{"formula": "m-HfO₂", "case": "boron substitutional on hafnium, charge 0, spin 1/2, about C1 symmetry, nucleus: Hf with 7 O at 2.03 to 2.20 Å, 2.18 Å from the atom with the most spin", "xc": "HSE06", "remark": "the isotropic part lacks core polarization", "isotropic component of the ¹⁷⁷Hf hyperfine tensor [MHz]": -22.9, "¹⁷⁷Hf anisotropic hyperfine parameter b (A∥ = a + 2b) [MHz]": -0.75}